Compound & Space group & Method & Remark & Result \\
\hline
Na2UO4 & Pbam & DFT (r2SCAN) & - & net magnetic moment μ 0.0 μB per atom \\
tetragonal CrTiOsO$_{6}$ & #102 & r2SCAN+U & - & net magnetic moment μ 0.0 μB per atom \\
rhombohedral GdCl$_{2}$ & #160 & r2SCAN+D4 & the magnetic order is undecided & net magnetic moment μ 2.7 μB per atom \\
orthorhombic EuPdSb & #62 & DFT (r2SCAN) & - & formation energy from the elements -1.1 eV atom⁻¹ \\